First-principles data

## LaV0.625Ti0.375O3 in P21/c, random alloy
r2SCAN+U results
ΔH_mix: -11.8 meV per atom
interaction parameter Ω: -0.252 eV per shared site
volumetric mass density: 6.37 g/cm^3
(V − V_Vegard)/V_Vegard: 0.2 %

## ordered SrSe₀.₅S₀.₅ in No. 123, (001)-oriented surface, top layer SrS, then SrSe, from the bulk band edges
r2SCAN+rVV10 results
CBM depth below vacuum: 1.86 eV

## PbP₇ in No. 14, (011)-oriented surface, top layer P, then Pb, from the bulk band edges
HSE06 results
ionization potential: 4.78 eV

## In₄NiLa in No. 63, (010)-oriented surface, top layer a half layer of In, then In
r2SCAN results
vertical relaxation of surface indium (negative towards the centre of the slab): -0.22 Å

## ScCa₂SbO₆ in No. 14, W_Sb
r2SCAN with HSE06 band edges results
remark: further charges may be stable
no. of unpaired e⁻ (charge +1): 0.00
no. of unpaired e⁻ (charge 0): 1
no. of unpaired e⁻ (charge -1): 2

## monoclinic InSe in C2/m, N on Se's site
r2SCAN+rVV10 with HSE06 band edges results
acceptor ionization energy (0/−): 0.32 eV
E_CBM - E(0/−): 1.26 eV

## Rb₂Se₂ in No. 189, P_Se, site 2e at 0 0 0.3, in the growth that favours it most
r2SCAN+rVV10 with HSE06 band edges results
E_form (EF at midgap): 2.41 eV

## ordered In₀.₅Ga₁.₅O₃ in No. 2, N_O, site 2i at 0.46 0.35 0.93, in the growth that favours it most
r2SCAN with HSE06 band edges results
defect formation energy ΔHD,q (q = +1, EF = EV): 1.83 eV
defect formation energy ΔHD,q (q = 0, EF = EV): 2.90 eV
defect formation energy ΔHD,q (q = -1, EF = EV): 4.77 eV

## Ta₂Ti₄C₅ in No. 12, (101̄)-oriented surface, top layer Ta, then Ti₄C₅
r2SCAN results
surface formation energy: 2.13 J/m²

## layered perovskite Nb₂Sr₂O₇ in No. 36, (150)-oriented surface, top layer SrO₂, then Nb, from the bulk band edges
HSE06 results
ionization potential: 7.31 eV

## Magnéli phase V₅O₉, (101̄)-oriented surface, top layer O, then O, O, O, 2 V and O
r2SCAN results
mean of the two principal surface stresses (tension positive): 0.3 N/m

## Ru₂CaO₆ in No. 162, (101̄1)-oriented surface, top layer a half layer of Ca, then O
r2SCAN results
energy of occupied surface states above the valence band maximum: 0.62 eV
surface LUMO depth below the bulk conduction band minimum: 0.10 eV
mean of the two principal surface stresses (tension positive): 0.5 N/m

## VAlO₄ in No. 20, (110)-oriented surface, top layer O, then AlVO₂
r2SCAN results
surface formation energy: 0.82 J/m²

## Mg₂Na₁₄Te₉ in No. 147, Li_Mg, in the growth that favours it most
r2SCAN+rVV10 with HSE06 band edges results
remark: further charges may be stable
defect formation energy ΔHD,q (q = +1, EF = EV): 0.89 eV
defect formation energy ΔHD,q (q = 0, EF = EV): 0.83 eV
defect formation energy ΔHD,q (q = -1, EF = EV): 1.92 eV

## ordered Ba₀.₅Sr₀.₂₅Ca₀.₂₅Se in No. 10, (201̄)-oriented surface, top layer a half layer of SrCa, then Se, from the bulk band edges
HSE06 results
CBM depth below vacuum: 1.61 eV

## paraelectric Sn₂P₂S₆, (010)-oriented surface, top layer S, then S, from the bulk band edges
r2SCAN results
ionization potential: 6.07 eV

## PtZnSr₃O₆ in No. 167, V_Sr
r2SCAN with HSE06 band edges results
remark: further charges may be stable
emission FWHM at 300 K for electron capture in charge state -1: 0.55 eV

## BiAgS₂ in No. 166, (101̄4)-oriented surface, top layer BiAgS2, then BiAgS2
r2SCAN results
mean of the two principal surface stresses (tension positive): 0.9 N/m

## HfLi₂F₆ in No. 162, Al_Hf
r2SCAN with HSE06 band edges results
remark: further charges may be stable
no. of unpaired e⁻ (charge 0): 1
no. of unpaired e⁻ (charge -1): 0.00

## ZnNa₂S₂ in No. 72, (110)-oriented surface, top layer Na, then S, from the bulk band edges
r2SCAN results
CBM depth below vacuum: 0.99 eV

## Al₀.₂₄₄In₀.₇₅₆Sb in No. 216, random solid solution
r2SCAN+rVV10 results
ΔH_mix: 4.5 meV per atom
interaction parameter Ω: 0.049 eV per shared site
volumetric mass density: 5.38 g/cm^3
(V − V_Vegard)/V_Vegard: -0.2 %

## V₅Si₃ in No. 140, dilute-limit As incorporation
r2SCAN results
remark: it replaces Si; with a chemical potential of -1.19 eV for the replaced atom
solution energy relative to the elemental solute: -1.27 eV

## zinc blende GaAs, migration of the Ti interstitial, doubly positive, unpaired electrons: 2
RPA+ on HSE06's orbitals results
ΔEm for three-dimensional migration: 1.36 eV

## CuZr₄P in No. 124, dilute B_P
r2SCAN results
dissolution energy at saturation: 0.17 eV
solute misfit volume: -4.4 Å³ per solute atom